Computed values

BLYP gives CuAlSnS4 (space group I-4, #82) (remark: doubtful: it includes the strain energy of another functional's geometry) a ΔEf of -0.6 eV per atom. hybrid DFT (HSE06) gives ordered PbSe0.5S0.25Te0.25 (space group Cm, #8) a mean atomic volume of 30 A^3/atom. vdW-DF2 gives chalcopyrite ZnSnAs2 (space group I-42d) (remark: without LO-TO splitting) a highest optical phonon frequency at Γ of 199 1/cm. DFT-PBEsol gives Li2YO6I (space group R-3, #148) (at 4 GPa) a lowest optical-branch frequency at the BZ center (negative for an imaginary mode) of 159.7 1/cm, a mean clamped-ion dielectric constant of 3.728, a directionally averaged long-wavelength refractive index of 1.931 and a signed birefringence (nε − nω) of 0.030.